Relaxed structures from a DFT study of these cases:
- MoO2Cl2 adsorbed on a full inhibitor layer of acetic acid (bound by AcOH → C2H3O2* + ½ H2; 5.2 per nm²) on bare cubic TaN(100), distorted
- the reaction [C2H3O2]* + MoO2Cl2 → Cl* + [C2H3O2]MoO2Cl* at a full inhibitor layer of acetic acid (bound by AcOH → C2H3O2* + ½ H2; 5.2 per nm²) on bare cubic TaN(100), distorted
- the reaction MoO2Cl2 → MoO2Cl* + Cl* at a full inhibitor layer of acetic acid (bound by AcOH → C2H3O2* + ½ H2; 5.2 per nm²) on bare cubic TaN(100), distorted
- MoO2Cl2 adsorbed on a full inhibitor layer of acetic acid (bound by AcOH → C2H3O2* + ½ H2; 5.2 per nm²), less one molecule per cell, on bare cubic TaN(100), distorted

They can include metastable forms and reference structures, such as a clean host or a free molecule. Learned potentials proposed many of the starting structures, and made any amorphous part.

A slab (C16Cl2H24MoN48O18Ta48), relaxed in r2SCAN+rVV10 with the first 32 atoms held:
157
Lattice="12.4087 0 0 0 12.4087 0 0 0 27.5" pbc="T T F"
N 0 0 6
N 3.102 0 6
N 6.204 0 6
N 9.306 0 6
Ta 1.551 1.551 6
Ta 4.653 1.551 6
Ta 7.755 1.551 6
Ta 10.858 1.551 6
N 0 3.102 6
N 3.102 3.102 6
N 6.204 3.102 6
N 9.306 3.102 6
Ta 1.551 4.653 6
Ta 4.653 4.653 6
Ta 7.755 4.653 6
Ta 10.858 4.653 6
N 0 6.204 6
N 3.102 6.204 6
N 6.204 6.204 6
N 9.306 6.204 6
Ta 1.551 7.755 6
Ta 4.653 7.755 6
Ta 7.755 7.755 6
Ta 10.858 7.755 6
N 0 9.306 6
N 3.102 9.306 6
N 6.204 9.306 6
N 9.306 9.306 6
Ta 1.551 10.858 6
Ta 4.653 10.858 6
Ta 7.755 10.858 6
Ta 10.858 10.858 6
Ta 2.935 0.002 8.131
Ta 9.147 0.002 8.126
N 4.664 1.37 8.078
N 10.868 1.379 8.078
N 1.547 1.735 8.076
N 7.75 1.725 8.081
Ta 3.276 3.1 8.13
Ta 9.471 3.104 8.127
N 1.547 4.473 8.078
N 7.75 4.48 8.081
N 4.66 4.835 8.077
N 10.867 4.83 8.079
Ta 2.933 6.204 8.128
Ta 9.147 6.206 8.124
N 4.662 7.574 8.079
N 10.866 7.585 8.084
N 1.549 7.937 8.082
N 7.753 7.93 8.081
Ta 3.277 9.306 8.128
Ta 9.472 9.311 8.124
N 1.55 10.678 8.078
N 7.751 10.685 8.078
N 4.661 11.039 8.079
N 10.87 11.034 8.078
Ta 0.157 0.001 8.271
Ta 6.358 -0.001 8.289
Ta 6.053 3.103 8.271
Ta 12.261 3.105 8.284
Ta 0.155 6.207 8.276
Ta 6.356 6.205 8.285
Ta 6.055 9.306 8.268
Ta 12.264 9.308 8.289
N 3.148 0.004 10.299
N 9.358 0 10.294
Ta 1.496 1.477 10.295
Ta 7.701 1.452 10.31
Ta 4.717 1.643 10.304
Ta 10.93 1.641 10.299
N 3.068 3.108 10.298
N 9.269 3.101 10.296
Ta 4.723 4.583 10.3
Ta 10.926 4.56 10.303
Ta 1.496 4.739 10.3
Ta 7.69 4.738 10.305
N 3.148 6.21 10.294
N 9.357 6.203 10.286
Ta 1.492 7.676 10.305
Ta 7.698 7.659 10.308
Ta 4.72 7.844 10.303
Ta 10.932 7.851 10.309
N 3.067 9.312 10.289
N 9.269 9.305 10.291
Ta 4.728 10.787 10.3
Ta 10.926 10.767 10.304
Ta 1.496 10.946 10.3
Ta 7.695 10.942 10.305
N 6.084 0.007 10.52
N 12.292 0.002 10.499
N 0.133 3.106 10.515
N 6.334 3.099 10.5
N 6.085 6.211 10.523
N 12.289 6.205 10.508
N 0.136 9.312 10.524
N 6.333 9.304 10.502
O 1.6 1.143 12.377
O 7.809 1.111 12.394
O 4.617 1.995 12.388
O 10.818 1.965 12.381
O 4.619 4.247 12.372
O 10.819 4.218 12.393
O 1.628 5.075 12.378
O 7.857 5.062 12.372
O 1.622 7.328 12.386
O 7.875 7.314 12.377
O 4.551 8.201 12.372
O 10.795 8.19 12.391
O 10.789 10.441 12.382
O 4.57 10.453 12.367
O 1.597 11.299 12.389
O 7.808 11.269 12.377
C 8.027 6.188 12.943
C 4.395 9.327 12.936
C 1.654 0.02 12.965
C 4.573 3.126 12.967
C 10.764 3.088 12.97
C 1.719 6.2 12.964
C 10.699 9.317 12.969
C 7.851 12.389 12.973
H 9.582 5.909 14.298
C 8.52 6.167 14.347
C 3.891 9.349 14.336
H 2.826 9.595 14.277
C 1.844 0.035 14.447
C 2.012 6.188 14.427
C 10.409 9.33 14.433
C 4.413 3.148 14.451
C 10.577 3.073 14.453
H 3.101 6.142 14.547
C 8.006 12.366 14.458
H 9.502 3.113 14.649
H 9.321 9.379 14.554
H 2.919 12.401 14.642
H 3.339 3.153 14.663
H 9.079 12.363 14.673
H 8.416 7.144 14.807
H 4.001 8.374 14.801
H 7.574 0.851 14.903
H 1.455 0.957 14.873
H 10.969 2.152 14.878
H 4.843 2.254 14.897
H 11.037 3.945 14.912
H 4.845 4.055 14.871
H 1.584 5.304 14.896
H 8.007 5.401 14.927
H 1.654 7.097 14.904
H 10.765 8.42 14.91
H 4.391 10.122 14.917
H 10.84 10.213 14.9
H 7.573 11.458 14.876
H 1.382 11.572 14.907
O 5.495 6.544 15.647
O 6.929 9.009 15.611
Mo 6.217 7.787 16.565
Cl 7.784 6.903 17.979
Cl 4.668 8.704 17.977

A slab (C16Cl2H24MoN48O18Ta48, net moment 0.7 μB), relaxed in r2SCAN+rVV10 with the first 32 atoms held:
157
Lattice="12.4087 0 0 0 12.4087 0 0 0 27.5" pbc="T T F"
N 0 0 6
N 3.102 0 6
N 6.204 0 6
N 9.306 0 6
Ta 1.551 1.551 6
Ta 4.653 1.551 6
Ta 7.755 1.551 6
Ta 10.858 1.551 6
N 0 3.102 6
N 3.102 3.102 6
N 6.204 3.102 6
N 9.306 3.102 6
Ta 1.551 4.653 6
Ta 4.653 4.653 6
Ta 7.755 4.653 6
Ta 10.858 4.653 6
N 0 6.204 6
N 3.102 6.204 6
N 6.204 6.204 6
N 9.306 6.204 6
Ta 1.551 7.755 6
Ta 4.653 7.755 6
Ta 7.755 7.755 6
Ta 10.858 7.755 6
N 0 9.306 6
N 3.102 9.306 6
N 6.204 9.306 6
N 9.306 9.306 6
Ta 1.551 10.858 6
Ta 4.653 10.858 6
Ta 7.755 10.858 6
Ta 10.858 10.858 6
Ta 2.932 0.001 8.13
Ta 9.143 0.001 8.127
N 4.66 1.37 8.079
N 10.864 1.376 8.078
N 1.544 1.732 8.076
N 7.747 1.725 8.081
Ta 3.272 3.1 8.129
Ta 9.468 3.103 8.127
N 1.544 4.473 8.078
N 7.747 4.478 8.08
N 4.657 4.833 8.077
N 10.864 4.829 8.079
Ta 2.93 6.203 8.127
Ta 9.142 6.205 8.124
N 4.657 7.574 8.079
N 10.862 7.582 8.084
N 1.546 7.935 8.082
N 7.749 7.931 8.081
Ta 3.273 9.305 8.127
Ta 9.47 9.309 8.124
N 1.546 10.677 8.077
N 7.748 10.683 8.077
N 4.658 11.038 8.079
N 10.866 11.033 8.079
Ta 0.154 0 8.271
Ta 6.354 -0.001 8.286
Ta 6.05 3.102 8.273
Ta 12.257 3.104 8.283
Ta 0.151 6.205 8.276
Ta 6.352 6.205 8.282
Ta 6.051 9.305 8.269
Ta 12.26 9.306 8.288
N 3.141 0.003 10.299
Ta 7.693 1.45 10.311
Ta 1.488 1.473 10.297
Ta 4.71 1.643 10.307
Ta 10.921 1.638 10.3
N 3.06 3.106 10.297
N 9.262 3.099 10.296
Ta 4.716 4.581 10.301
Ta 10.919 4.559 10.304
Ta 1.488 4.738 10.302
Ta 7.684 4.735 10.305
N 3.141 6.208 10.292
N 9.35 6.201 10.285
Ta 1.484 7.672 10.307
Ta 7.69 7.657 10.309
Ta 4.713 7.844 10.305
Ta 10.924 7.848 10.31
N 3.059 9.311 10.287
N 9.261 9.303 10.29
Ta 4.72 10.784 10.301
Ta 10.918 10.765 10.305
Ta 1.488 10.944 10.301
Ta 7.688 10.939 10.305
N 9.35 12.406 10.294
N 6.076 0.004 10.517
N 12.284 0.001 10.5
N 0.124 3.103 10.514
N 6.327 3.098 10.502
N 6.076 6.208 10.519
N 12.281 6.203 10.509
N 0.127 9.309 10.523
N 6.326 9.303 10.503
O 1.594 1.14 12.376
O 7.799 1.106 12.392
O 4.61 1.996 12.388
O 10.81 1.962 12.379
O 4.61 4.247 12.368
O 10.812 4.214 12.391
O 1.622 5.073 12.377
O 7.849 5.059 12.368
O 1.618 7.324 12.385
O 7.868 7.309 12.373
O 4.538 8.201 12.368
O 10.784 8.188 12.388
O 10.779 10.438 12.38
O 4.559 10.452 12.364
O 1.59 11.296 12.388
O 7.799 11.265 12.372
C 8.024 6.184 12.94
C 4.381 9.327 12.934
C 1.648 0.017 12.966
C 4.568 3.128 12.968
C 10.757 3.085 12.97
C 1.717 6.197 12.965
C 10.686 9.315 12.969
C 7.84 12.383 12.973
H 9.59 5.901 14.281
C 8.528 6.162 14.339
C 3.869 9.349 14.33
H 2.805 9.598 14.265
C 1.837 0.031 14.447
C 2.013 6.185 14.426
C 10.393 9.327 14.431
C 10.572 3.07 14.452
C 4.417 3.155 14.452
H 3.102 6.142 14.545
C 7.989 12.356 14.456
H 9.304 9.373 14.552
H 2.912 12.395 14.643
H 9.497 3.114 14.651
H 3.345 3.16 14.669
H 9.061 12.351 14.675
H 8.432 7.14 14.799
H 3.973 8.373 14.795
H 7.557 0.84 14.903
H 1.45 0.954 14.874
H 10.961 2.148 14.877
H 4.848 2.262 14.899
H 11.035 3.941 14.91
H 4.851 4.064 14.866
H 1.587 5.3 14.895
H 8.018 5.4 14.924
H 1.654 7.093 14.905
H 10.75 8.418 14.909
H 4.368 10.119 14.915
H 10.821 10.211 14.899
H 7.555 11.446 14.869
H 1.374 11.57 14.907
O 5.476 6.523 15.533
O 6.931 9.021 15.498
Mo 6.207 7.783 16.436
Cl 7.759 6.905 17.889
Cl 4.675 8.692 17.891

A slab (C16Cl2H24MoN48O18Ta48), relaxed in r2SCAN+rVV10 with the first 32 atoms held:
157
Lattice="12.4087 0 0 0 12.4087 0 0 0 27.5" pbc="T T F"
N 0 0 6
N 3.102 0 6
N 6.204 0 6
N 9.306 0 6
Ta 1.551 1.551 6
Ta 4.653 1.551 6
Ta 7.755 1.551 6
Ta 10.858 1.551 6
N 0 3.102 6
N 3.102 3.102 6
N 6.204 3.102 6
N 9.306 3.102 6
Ta 1.551 4.653 6
Ta 4.653 4.653 6
Ta 7.755 4.653 6
Ta 10.858 4.653 6
N 0 6.204 6
N 3.102 6.204 6
N 6.204 6.204 6
N 9.306 6.204 6
Ta 1.551 7.755 6
Ta 4.653 7.755 6
Ta 7.755 7.755 6
Ta 10.858 7.755 6
N 0 9.306 6
N 3.102 9.306 6
N 6.204 9.306 6
N 9.306 9.306 6
Ta 1.551 10.858 6
Ta 4.653 10.858 6
Ta 7.755 10.858 6
Ta 10.858 10.858 6
Ta 0.159 0.005 8.124
Ta 2.906 0.037 8.134
N 4.648 1.368 8.073
N 7.75 1.705 8.08
N 1.518 1.762 8.059
Ta 3.254 3.115 8.143
Ta 9.457 3.113 8.136
N 1.512 4.447 8.073
N 7.729 4.494 8.068
N 4.666 4.842 8.069
N 10.877 4.812 8.053
Ta 2.914 6.174 8.122
Ta 9.158 6.21 8.108
N 4.643 7.564 8.066
N 10.877 7.624 8.111
N 1.576 7.935 8.111
N 7.748 7.932 8.081
Ta 3.28 9.314 8.142
Ta 9.478 9.318 8.142
N 1.578 10.705 8.145
N 7.741 10.701 8.073
N 10.882 10.99 8.136
N 4.642 11.066 8.062
Ta 9.203 12.4 8.129
N 10.859 1.414 8.151
Ta 6.031 3.1 8.248
Ta 0.173 6.21 8.188
Ta 6.031 9.313 8.244
Ta 6.34 0.002 8.298
Ta 6.353 6.214 8.292
Ta 12.247 3.089 8.391
Ta 12.309 9.334 8.355
N 3.086 6.222 10.244
N 9.36 6.244 10.246
N 12.387 12.381 10.22
Ta 7.663 1.432 10.3
Ta 1.53 1.491 10.254
Ta 4.708 1.641 10.285
N 3.053 3.105 10.336
N 9.243 3.078 10.299
Ta 1.464 4.638 10.29
Ta 4.694 4.572 10.277
Ta 10.911 4.615 10.277
Ta 7.68 4.747 10.278
Ta 7.668 7.64 10.288
Ta 4.688 7.834 10.29
N 9.276 9.369 10.27
Ta 4.686 10.785 10.293
Ta 7.672 10.964 10.291
N 3.082 12.358 10.258
N 9.335 12.392 10.283
N 12.342 6.226 10.394
Ta 1.455 7.795 10.352
Ta 10.948 7.882 10.395
N 3.057 9.298 10.359
Ta 1.425 10.754 10.354
N 6.035 -0.001 10.523
N 6.319 3.105 10.466
N 6.048 6.199 10.496
N 6.321 9.302 10.456
Ta 10.855 1.732 10.609
N 0.079 3.084 10.666
Ta 10.917 10.714 10.768
N 0.204 9.274 11.471
O 1.736 1.169 12.332
O 10.777 4.716 12.347
O 7.766 1.112 12.386
O 4.656 1.991 12.379
O 4.641 4.246 12.382
O 1.627 4.963 12.365
O 7.712 5.053 12.37
O 1.691 7.204 12.372
O 7.61 7.299 12.388
O 10.365 7.77 12.372
O 4.699 8.179 12.38
O 4.689 10.433 12.375
O 1.615 11.345 12.415
O 7.738 11.272 12.379
Cl 11.154 0.056 12.598
O 10.45 2.527 12.591
O 10.236 9.969 12.691
C 1.934 0.074 12.92
C 1.818 6.075 12.941
C 7.501 6.166 12.944
C 4.633 3.117 12.963
C 10.514 3.694 13.048
C 4.79 9.307 12.957
C 7.822 12.394 12.968
C 10.06 8.778 13.077
Mo 0.694 9.357 13.506
H 3.674 0.35 14.003
O 2.325 9.241 13.969
C 2.633 0.101 14.233
O 12.315 8.04 14.23
H 3.365 5.91 14.321
H 5.909 6.083 14.269
C 2.28 6.048 14.359
C 7 6.12 14.352
C 9.482 8.591 14.437
H 8.451 8.948 14.412
C 5.137 9.32 14.409
C 8.028 12.369 14.447
C 4.555 3.107 14.458
C 10.24 3.88 14.507
H 6.23 9.334 14.47
H 9.016 11.938 14.633
H 3.499 3.067 14.737
H 9.182 3.668 14.677
H 9.522 7.546 14.729
H 2.587 11.549 14.734
H 10.47 4.897 14.816
H 2.22 0.89 14.859
H 7.986 0.964 14.863
H 5.048 2.225 14.86
H 4.983 4.015 14.875
H 1.844 5.196 14.878
H 7.339 5.221 14.861
H 2.06 6.983 14.864
H 7.264 7.013 14.908
H 4.762 8.428 14.904
H 4.746 10.214 14.886
H 7.285 11.722 14.915
H 10.815 3.154 15.083
H 10.043 9.204 15.142
Cl 12.316 10.896 15.064

A slab (C16Cl2H24MoN48O18Ta48), relaxed in r2SCAN+rVV10 with the first 32 atoms held:
157
Lattice="12.4087 0 0 0 12.4087 0 0 0 27.5" pbc="T T F"
N 0 0 6
N 3.102 0 6
N 6.204 0 6
N 9.306 0 6
Ta 1.551 1.551 6
Ta 4.653 1.551 6
Ta 7.755 1.551 6
Ta 10.858 1.551 6
N 0 3.102 6
N 3.102 3.102 6
N 6.204 3.102 6
N 9.306 3.102 6
Ta 1.551 4.653 6
Ta 4.653 4.653 6
Ta 7.755 4.653 6
Ta 10.858 4.653 6
N 0 6.204 6
N 3.102 6.204 6
N 6.204 6.204 6
N 9.306 6.204 6
Ta 1.551 7.755 6
Ta 4.653 7.755 6
Ta 7.755 7.755 6
Ta 10.858 7.755 6
N 0 9.306 6
N 3.102 9.306 6
N 6.204 9.306 6
N 9.306 9.306 6
Ta 1.551 10.858 6
Ta 4.653 10.858 6
Ta 7.755 10.858 6
Ta 10.858 10.858 6
N 10.904 4.816 8.049
Ta 0.157 0.01 8.125
Ta 2.912 0.045 8.136
N 4.664 1.344 8.067
N 10.844 1.437 8.144
N 7.759 1.695 8.081
N 1.501 1.762 8.059
Ta 3.249 3.076 8.146
Ta 9.441 3.15 8.148
N 1.52 4.447 8.074
N 7.691 4.476 8.061
N 4.643 4.82 8.074
Ta 2.904 6.179 8.117
Ta 9.162 6.16 8.11
N 4.643 7.553 8.065
N 10.861 7.633 8.11
N 1.569 7.943 8.109
N 7.77 7.906 8.084
Ta 3.281 9.303 8.145
Ta 9.481 9.345 8.138
N 1.583 10.711 8.143
N 7.733 10.687 8.071
N 10.894 11.003 8.148
N 4.641 11.053 8.064
Ta 9.207 12.381 8.129
Ta 0.175 6.217 8.189
Ta 6.035 9.298 8.245
Ta 6.021 3.082 8.252
Ta 6.343 6.2 8.289
Ta 6.345 12.399 8.297
Ta 12.248 3.096 8.399
Ta 12.311 9.345 8.354
N 3.086 6.219 10.24
N 9.363 6.255 10.246
N 12.392 12.393 10.22
Ta 7.658 1.423 10.302
Ta 1.541 1.5 10.255
Ta 4.699 1.634 10.285
N 3.053 3.118 10.339
N 9.24 3.068 10.312
Ta 1.461 4.646 10.288
Ta 4.704 4.565 10.282
Ta 10.9 4.619 10.279
Ta 7.691 4.731 10.276
Ta 7.664 7.625 10.287
Ta 4.683 7.829 10.291
N 9.28 9.365 10.266
Ta 4.698 10.774 10.295
Ta 7.679 10.951 10.29
N 3.084 12.354 10.257
N 9.335 12.393 10.284
N 12.34 6.229 10.391
Ta 1.456 7.799 10.35
Ta 10.953 7.889 10.393
N 3.058 9.299 10.359
Ta 1.427 10.76 10.353
N 6.319 3.093 10.468
N 6.05 6.189 10.495
N 6.325 9.288 10.459
N 6.036 12.4 10.521
Ta 10.857 1.738 10.617
N 0.079 3.09 10.669
Ta 10.921 10.719 10.762
N 0.205 9.279 11.468
O 1.746 1.172 12.334
O 10.777 4.729 12.345
O 7.763 1.102 12.388
O 4.649 1.988 12.38
O 4.649 4.242 12.385
O 1.625 4.967 12.364
O 7.721 5.038 12.366
O 1.69 7.206 12.37
O 7.609 7.283 12.388
O 10.364 7.777 12.369
O 4.696 8.17 12.381
O 4.697 10.424 12.377
O 1.615 11.349 12.415
O 7.737 11.261 12.378
Cl 11.154 0.063 12.597
O 10.465 2.539 12.603
O 10.238 9.977 12.686
C 1.938 0.075 12.922
C 1.823 6.077 12.938
C 7.505 6.15 12.942
C 4.633 3.113 12.964
C 4.791 9.298 12.959
C 7.814 12.383 12.968
C 10.531 3.708 13.055
C 10.059 8.786 13.072
Mo 0.693 9.361 13.504
H 3.669 0.367 14.016
O 2.323 9.24 13.968
C 2.632 0.098 14.238
O 12.307 8.047 14.227
H 3.383 6.143 14.314
H 5.914 6.073 14.268
C 2.293 6.059 14.353
C 7.006 6.099 14.35
C 9.475 8.601 14.429
H 8.441 8.951 14.397
C 5.137 9.308 14.411
C 8.003 12.356 14.449
C 4.552 3.101 14.459
C 10.288 3.905 14.517
H 6.23 9.308 14.474
H 8.986 11.921 14.648
H 3.503 2.972 14.737
H 9.235 3.689 14.713
H 9.52 7.557 14.725
H 2.597 11.539 14.726
H 10.52 4.926 14.811
H 2.027 5.118 14.828
H 2.203 0.872 14.872
H 7.957 0.95 14.866
H 5.113 2.259 14.861
H 4.907 4.039 14.877
H 7.336 5.194 14.853
H 1.903 6.912 14.902
H 7.279 6.987 14.912
H 4.749 8.423 14.908
H 4.757 10.209 14.887
H 7.251 11.711 14.906
H 10.879 3.189 15.088
H 10.028 9.22 15.136
Cl 12.315 10.898 15.063

A slab (C16Cl2H24MoN48O18Ta48), relaxed in r2SCAN+rVV10 with the first 32 atoms held:
157
Lattice="12.4087 0 0 0 12.4087 0 0 0 27.5" pbc="T T F"
N 0 0 6
N 3.102 0 6
N 6.204 0 6
N 9.306 0 6
Ta 1.551 1.551 6
Ta 4.653 1.551 6
Ta 7.755 1.551 6
Ta 10.858 1.551 6
N 0 3.102 6
N 3.102 3.102 6
N 6.204 3.102 6
N 9.306 3.102 6
Ta 1.551 4.653 6
Ta 4.653 4.653 6
Ta 7.755 4.653 6
Ta 10.858 4.653 6
N 0 6.204 6
N 3.102 6.204 6
N 6.204 6.204 6
N 9.306 6.204 6
Ta 1.551 7.755 6
Ta 4.653 7.755 6
Ta 7.755 7.755 6
Ta 10.858 7.755 6
N 0 9.306 6
N 3.102 9.306 6
N 6.204 9.306 6
N 9.306 9.306 6
Ta 1.551 10.858 6
Ta 4.653 10.858 6
Ta 7.755 10.858 6
Ta 10.858 10.858 6
N 4.674 4.851 8.029
N 4.651 7.546 8.038
N 7.732 10.662 8.045
Ta 2.998 0.003 8.118
Ta 6.347 0.002 8.135
N 10.836 1.371 8.08
N 1.57 1.729 8.068
N 7.757 1.74 8.053
Ta 9.475 3.132 8.136
N 1.534 4.462 8.067
N 7.746 4.474 8.061
N 10.885 4.84 8.07
Ta 2.921 6.191 8.137
N 10.862 7.582 8.07
N 1.547 7.938 8.079
N 7.787 7.931 8.07
Ta 9.48 9.314 8.149
N 1.565 10.687 8.066
N 4.672 10.981 8.148
N 10.866 11.058 8.068
N 4.664 1.411 8.192
Ta 3.29 3.116 8.172
Ta 6.031 3.113 8.21
Ta 9.142 6.195 8.173
Ta 3.291 9.288 8.166
Ta 6.037 9.271 8.196
Ta 12.254 9.314 8.248
Ta 9.124 12.398 8.195
Ta 0.162 0.007 8.256
Ta 12.254 3.097 8.255
Ta 0.172 6.206 8.265
Ta 6.378 6.209 8.251
Ta 4.669 4.613 10.228
Ta 4.682 7.833 10.241
Ta 7.785 10.897 10.24
Ta 7.731 1.448 10.259
Ta 1.508 1.462 10.284
Ta 10.912 1.633 10.302
N 9.225 3.091 10.322
Ta 10.905 4.536 10.295
Ta 1.495 4.735 10.285
Ta 7.695 4.738 10.278
N 3.145 6.215 10.306
N 9.343 6.199 10.325
Ta 7.7 7.649 10.281
Ta 1.497 7.651 10.29
Ta 10.891 7.873 10.296
N 3.162 9.444 10.334
Ta 10.896 10.779 10.3
Ta 1.487 10.924 10.277
N 3.157 12.391 10.293
N 6.143 12.368 10.265
N 9.394 0.01 10.354
N 3.143 2.986 10.355
N 6.082 6.21 10.435
N 9.226 9.285 10.351
N 6.151 9.442 10.413
N 6.187 3.012 10.456
N 0.14 3.09 10.483
N 12.285 6.206 10.458
N 0.129 9.299 10.479
N 12.278 12.406 10.474
Ta 4.682 1.503 10.85
Ta 4.652 10.996 10.933
O 4.749 0.111 12.339
O 7.797 1.055 12.333
O 4.559 4.639 12.31
O 4.565 7.874 12.343
O 7.879 11.22 12.314
O 1.493 1.103 12.373
O 10.809 1.977 12.391
O 10.802 4.227 12.38
O 1.522 5.06 12.376
O 7.728 5.066 12.365
O 1.509 7.313 12.391
O 7.736 7.32 12.367
O 10.82 8.171 12.383
O 10.829 10.423 12.395
O 1.498 11.266 12.367
O 4.425 10.075 12.729
O 4.465 2.469 12.805
C 8.089 12.342 12.877
C 1.288 12.389 12.929
C 10.721 3.105 12.969
C 1.394 6.182 12.956
C 7.759 6.192 12.951
C 10.774 9.294 12.974
C 4.422 3.719 13.144
C 4.33 8.853 13.095
H 9.871 0.081 13.902
H 12.018 12.159 14.112
Mo 5.269 0.874 14.152
C 8.818 12.36 14.171
C 0.67 12.368 14.284
C 10.441 3.116 14.435
C 1.004 6.16 14.4
C 7.87 6.196 14.442
H 12.318 6.181 14.414
C 3.88 8.618 14.492
C 10.595 9.267 14.458
H 9.354 3.07 14.557
C 4.237 4.088 14.572
H 3.83 5.096 14.617
H 2.842 8.957 14.555
O 6.444 1.926 14.707
H 8.922 6.361 14.694
H 3.944 7.563 14.744
H 9.523 9.164 14.656
H 8.681 11.423 14.698
H 8.5 0.79 14.782
H 0.784 0.916 14.783
H 10.872 2.245 14.923
H 10.801 4.037 14.889
H 1.332 5.242 14.882
H 7.559 5.24 14.856
H 1.369 7.039 14.926
H 7.296 7.02 14.863
H 11.102 8.403 14.883
H 10.944 10.187 14.918
H 1.088 11.567 14.89
H 3.604 3.366 15.084
H 5.211 4.073 15.068
H 4.46 9.241 15.173
Cl 5.956 11.28 15.209
Cl 3.457 0.881 15.61

A slab (C16Cl2H24MoN48O18Ta48), relaxed in r2SCAN+rVV10 with the first 32 atoms held:
157
Lattice="12.4087 0 0 0 12.4087 0 0 0 27.5" pbc="T T F"
N 0 0 6
N 3.102 0 6
N 6.204 0 6
N 9.306 0 6
Ta 1.551 1.551 6
Ta 4.653 1.551 6
Ta 7.755 1.551 6
Ta 10.858 1.551 6
N 0 3.102 6
N 3.102 3.102 6
N 6.204 3.102 6
N 9.306 3.102 6
Ta 1.551 4.653 6
Ta 4.653 4.653 6
Ta 7.755 4.653 6
Ta 10.858 4.653 6
N 0 6.204 6
N 3.102 6.204 6
N 6.204 6.204 6
N 9.306 6.204 6
Ta 1.551 7.755 6
Ta 4.653 7.755 6
Ta 7.755 7.755 6
Ta 10.858 7.755 6
N 0 9.306 6
N 3.102 9.306 6
N 6.204 9.306 6
N 9.306 9.306 6
Ta 1.551 10.858 6
Ta 4.653 10.858 6
Ta 7.755 10.858 6
Ta 10.858 10.858 6
N 4.649 1.368 8.076
N 10.856 1.372 8.077
N 1.547 1.734 8.075
N 7.747 1.72 8.079
Ta 3.273 3.105 8.133
Ta 9.468 3.097 8.128
N 1.543 4.466 8.074
N 7.756 4.486 8.079
N 4.653 4.839 8.07
N 10.853 4.826 8.074
Ta 2.92 6.209 8.127
Ta 9.137 6.224 8.11
N 4.655 7.573 8.07
N 10.871 7.595 8.088
N 1.534 7.944 8.079
N 7.727 7.937 8.075
Ta 3.269 9.307 8.136
N 1.54 10.669 8.092
N 7.738 10.68 8.085
N 4.653 11.042 8.074
N 10.854 11.018 8.097
Ta 2.919 12.401 8.128
Ta 9.136 12.398 8.118
Ta 0.155 6.204 8.247
Ta 9.456 9.3 8.167
Ta 0.152 12.405 8.243
Ta 6.048 3.102 8.263
Ta 12.256 3.098 8.292
Ta 6.351 6.204 8.277
Ta 6.039 9.31 8.27
Ta 12.265 9.312 8.332
Ta 6.349 12.407 8.282
N 9.342 0.012 10.286
Ta 1.494 1.477 10.29
Ta 7.691 1.461 10.303
Ta 4.722 1.65 10.295
Ta 10.924 1.646 10.304
N 3.067 3.1 10.308
N 9.259 3.103 10.292
Ta 4.716 4.571 10.286
Ta 10.926 4.552 10.298
Ta 1.508 4.718 10.29
Ta 7.691 4.75 10.296
N 3.14 6.206 10.283
N 9.34 6.173 10.268
Ta 1.487 7.695 10.298
Ta 7.7 7.676 10.3
Ta 4.706 7.842 10.295
Ta 10.902 7.786 10.306
N 3.044 9.306 10.314
Ta 4.701 10.772 10.3
Ta 10.916 10.79 10.309
Ta 1.471 10.911 10.317
Ta 7.677 10.955 10.315
N 3.131 12.399 10.281
N 9.282 9.311 10.365
N 6.062 0.002 10.503
N 12.306 0.016 10.462
N 0.13 3.101 10.527
N 6.334 3.109 10.489
N 6.075 6.216 10.49
N 12.319 6.176 10.461
N 6.326 9.309 10.492
N 0.059 9.289 10.605
O 10.649 7.492 12.341
O 7.778 1.144 12.385
O 1.692 1.151 12.351
O 4.65 2.002 12.386
O 10.763 1.99 12.374
O 10.78 4.24 12.378
O 4.635 4.255 12.379
O 1.635 5.061 12.375
O 7.706 5.085 12.391
O 1.67 7.311 12.352
O 7.687 7.336 12.384
O 4.618 8.169 12.38
O 4.616 10.421 12.38
O 1.669 11.309 12.402
O 7.714 11.304 12.388
Cl 10.755 11.036 12.837
C 1.936 0.038 12.916
C 1.744 6.193 12.943
C 7.777 0.018 12.977
C 4.608 3.129 12.966
C 10.657 3.111 12.954
C 7.551 6.213 12.955
C 4.569 9.295 12.969
C 11.075 7.724 13.499
O 12.002 8.561 13.719
H 3.727 0.082 13.943
C 2.666 0.077 14.212
H 6.011 6.119 14.347
H 9.998 6.066 14.266
C 10.3 3.117 14.403
C 2.016 6.217 14.412
C 7.101 6.215 14.381
C 4.401 9.295 14.45
C 7.902 0.019 14.463
C 4.476 3.143 14.456
H 9.227 3.323 14.463
H 3.101 6.154 14.54
C 10.464 6.975 14.637
H 8.968 0.079 14.706
H 3.418 3.284 14.694
H 3.329 9.345 14.669
H 2.431 0.991 14.751
H 1.673 7.154 14.849
H 2.456 11.609 14.816
H 7.408 0.891 14.888
H 4.805 2.202 14.887
H 10.507 2.152 14.855
H 10.827 3.914 14.924
H 5.028 3.981 14.877
H 1.566 5.355 14.901
H 7.503 5.363 14.925
H 7.349 7.152 14.871
H 4.802 8.381 14.882
H 4.871 10.173 14.889
Mo 12.017 10.237 14.887
H 7.513 11.504 14.884
H 9.717 7.614 15.114
H 11.216 6.755 15.394
O 1.202 9.892 15.392
Cl 12.005 0.104 15.473
O 10.88 9.675 16.007
